Simulation summary

At the DFT-LDA level, Be2BrCl3 (space group Cm) (remark: doubtful: it includes the strain energy of another functional's geometry) shows an alloy formation enthalpy from the Ibam parent compounds BeBr2 and BeCl2 of 2.206 meV per atom.
At the hybrid DFT (HSE06) level, BeBrCl (space group Ima2) (remark: doubtful: it includes the strain energy of another functional's geometry) shows an alloy formation enthalpy from the Ibam parent compounds BeBr2 and BeCl2 of 0.984 meV per atom.